Cd3Ga2Te2O12 (I41/acd), (110) surface; r2SCAN (remark: perhaps lowered by a distortion); specific surface energy: 0.89 J m⁻²
MnInCrS₄ (manganese indium chromium sulfide) (Imma, No. 74); r2SCAN; mass density: 4.10 g/cm³; decomposition energy (negative if stable): 24 meV/atom; cohesive energy: 3.97 eV/atom
Ge2Si (Imma), (107) surface; r2SCAN; specific surface energy: 1.24 J m⁻²
ScHfZr₂N₄ (scandium hafnium zirconium nitride) (R3̄m, No. 166); r2SCAN; shear modulus: 168 GPa; Young modulus: 412 GPa
Lu2Zr11C12 (P-3); r2SCAN (remark: the magnetic order is undecided); total magnetic moment per atom: 0.01 μB per atom
Gd2Mo2O7 (Fd-3m); HSE06; calculated min. direct gap: 1.15 eV
Ge₂Nb₉S₆ (224̄1) (P6̄2m, No. 189); r2SCAN; specific surface energy: 1.12 J m⁻²
Sn3GeTe4 (R3m), (10-11) surface; r2SCAN+rVV10; specific surface energy: 0.34 J m⁻²